Computed values

wurtzite-derived Mg2PN3, B_{P} center, on 1 of 6 sublattice sites
functional: r2SCAN meta-GGA
net spin moment of the cell: 1.999 μB
largest spin moment on one atom: 0.473 μB

orthorhombic Ba5Se3STe in Imm2
functional: HSE06 hybrid DFT
mean distance from S to its 6 nearest neighbours: 3.290 Å

monoclinic Sn5PbTe6 in C2/m, (010) face, 20.1 Å thin film
functional: SCAN
electron affinity: 4.33 eV

rhombohedral CuNiIrBa in R3m, (11-20) face, 4.2 Å thin film
functional: HSE06 hybrid DFT
theoretical band gap: 0.00 eV